Calculated properties

r²SCAN+rVV10 gives a neutral Be atom on Ga's site in clean GaAs(111)B(2×2) slab (surface supercell of 1.66 nm²) (remark: this method missed its lab check) a segregation energy from the 6th to the 2nd atomic layer, negative if favorable of 0.00 eV and a ΔE(6→4), negative when favorable of 0.06 eV.
HSE06 at r²SCAN's lattice predicts that the complex formed by a gallium-for-indium substitution and a nitrogen-for-oxygen substitution (GaIn–NO) in bixbyite In2O3 (#206) (charge state 0, C1 symmetry) has a N-Ga bond distance at the defect site of 2.008 Å.
PBEsol + non-self-consistent spin-orbit coupling on rescaled r²SCAN geometries gives a freestanding 0.82-nm-diameter nanowire oriented along the [100] direction of PtAl2 (#225) (18-atom Al12Pt6 repeat unit, axial transport at 300 K) (remark: not checked against measurements) a ballistic Landauer conductance of 2.55 G₀, a ballistic conductance per unit cross-sectional area of 0.378 ×10¹⁵ S/m², a ballistic conductance per unit area normalised by its bulk value of 0.435 and a relative conductivity σ/σ_bulk (constant-τ approximation, same τ for both) of 0.277.
DD-PBE0 gives nitrogen substituting for oxygen in amorphous gallium zinc oxide with Ga:Zn = 1:1 (Fermi level at the CB minimum, reservoirs ½N2 and ½O2) (remark: a learned potential made the glass; not checked against measurements, and a related check on crystals missed) a σ of the defect formation energy E^f over all sampled sites for q = +1 of 0.42 eV and a σ of the defect formation energy E^f over all sampled sites for q = -1 of 0.28 eV.
HSE06 on r²SCAN geometries gives AlP (F-43m) with Ge on 6.25% of the Al sites (1.5×10²¹ cm⁻³) (periodic array of neutral dopants, at the undoped r2SCAN lattice, no spin-orbit coupling) (remark: not checked against measurements; unreliable, as the coarse k-mesh may polarize the carriers falsely) a VBM exchange splitting ΔE_ex (minority − majority) of 0.016 eV and a CBM exchange splitting ΔE_ex (minority − majority) of 0.110 eV.
RPBE//rev-vdW-DF2 predicts that the formation of HCO* and OH* from HCOOH* on molybdenum (321) precovered with C6H6 at an areal density of 1.2 × 10¹⁴ cm⁻² (A = 1.67 nm²) (remark: the clean surface's cell may differ in width) has a ΔE_a,app (covered − clean), with gas-phase reference states of -0.04 eV.
rev-vdW-DF2 gives an ordered monolayer of the aminosilane C15H36N2Si (O-H* + R-SiMe2(NMe2) → O-SiMe2R* + HNMe2, R = 11-aminoundecyl) on (0001) plane of low quartz (α-SiO2) with a silanol number of 9.7 OH/nm² (all geminal) (2-molecule cell, 2.44 molecules/nm²) (remark: not checked against measurements) an energy of reaction per attached molecule starting from the unfunctionalised substrate and the gas (negative if downhill) of -1.18 eV and a reaction energy per unit area relative to the uncoated surface and gas-phase molecules (negative = favorable) of -2.9 eV/nm².
HISS predicts that interstitial H near the interface of Al2O3 on In-terminated InAs(001) (2.0 Å into the InAs from interface 2, the lower cation-terminated (001) face of InAs against Al2O3, bonded to 1 As at charge +1, bonded to 1 In at charge -1, Fermi level at the VBM of InAs, against H2 molecules) (remark: one site in one model; not checked against measurements) has a formation energy, charge state 0 of 0.90 eV and a formation energy, charge state -1 of 1.41 eV.